Within GW (G0W0 from r2SCAN), FeSeS (P21/c) is found to have a calculated maximum bandgap in the neighbourhood of the Fermi energy of 1.417 eV and a calculated energy of the lowest unoccupied state relative to the highest occupied state of 1.417 eV. Within PET-OMAD-S (machine-learned potential), NbSn2Se2S4 (C2/m, no. 12) (remark: doubtful: it includes the strain energy of another functional's geometry) is found to have a ΔEf of -0.54 eV per atom. A neutral S vacancy (site 3 of 4) in Ag2FeSiS4 (Pc) (32-atom cell) was studied in HSE12s, where its net magnetic moment of the simulation cell (spin only) equals 16 μ_B and its highest spin magnetic moment among all atomic sites equals 3.584 μ_B. the (11-20) MgZn2P2 surface (P-3m1, no. 164) (5.9-Å-thick slab) was studied in TASK, where its CBM depth below vacuum equals 3.40 eV.